{"compound": "ordered In₀.₅Al₀.₅P", "space_group": "#115", "system": "+2% biaxial strain in the (001) plane", "method": "PET-OMAD-S (machine-learned potential)", "mean atomic volume [Å³/atom]": 23}
{"compound": "ordered Hf₀.₅Zr₀.₅SSe", "system": "freestanding sheet, -1% biaxial strain in its plane", "method": "DFT (PBE)", "average distance from each atom to its closest neighbor [Å]": 2.603, "height difference Δz between the highest and lowest atoms [Å]": 3.279, "minimum distance from Hf to its nearest neighbors [Å]": 2.560, "longest center-to-vertex distance in the Hf coordination polyhedron [Å]": 2.684}